DFT results

Cd4SSe2Te (Pmm2), at 2 GPa by GGA-PBEsol -> calculated band gap 0.38 eV
GeS₃Sr₂ (C2/c, #15), on the lattice of Sr2SnS3 by GLLB-SC -> calculated band gap 3.94 eV
Al₃Cu₂ (P3̄m1, #164), +2.4% uniaxial strain along [1-100] by HSE12 -> calculated band gap 0.00 eV
MgPbSnTe₃ (Imm2, #44) by SCAN0 -> calculated band gap 1.09 eV
Al₂B₂P₃Sb (P3m1, #156) by GGA-PBEsol -> calculated band gap 0.00 eV
CdMg₂Te₄Zn (Cm, #8) by r2SCANh -> calculated band gap 2.36 eV
C₃₀H₂₀OTe (P1̄, #2) by HSE06+D3(BJ) -> calculated band gap 1.96 eV
H₆MgTi (R3̄, #148) by HSE -> calculated band gap 0.00 eV
As₃Ga₄In₃Sb₄ (R3m, #160), +2.4% biaxial strain in the (0001) plane by HSE -> calculated band gap 0.00 eV
HfMnNSn (Cmcm, #63) by HISS -> calculated band gap 0.00 eV
HfS₂Se₂Zr (P2/m, #10) by HSE06+D3(BJ) -> calculated band gap 1.15 eV
Te₈TiV₃ (R3̄m, #166), spins up-up-down by HSE06+D3(BJ) -> calculated band gap 0.00 eV